{"formula": "La-Sn compound LaSn", "case": "thin (001)-oriented layer, ~13 Å thick, outermost La replaced by Eu", "xc": "HSE06", "work function [eV]": 3.36}
{"formula": "Ca-Mg-La-Ag compound CaMgLaAg", "sg": "P4mm, #99", "case": "(110)-oriented surface, 10.6 Å thick film", "xc": "HISS+SOC", "remark": "doubtful: it includes the strain energy of another functional's geometry", "surface energy [J/m2]": 0.73}
{"formula": "Mg-Y-Au-Ag compound MgYAuAg", "case": "thin (110)-oriented layer, roughly 7 angstroms thick", "xc": "HSEsol", "work function [eV]": 3.44}
{"formula": "W-Ir-Rh compound W2IrRh5", "sg": "Amm2, #38", "xc": "RPA@r2SCAN", "formation energy [eV/atom]": -0.31}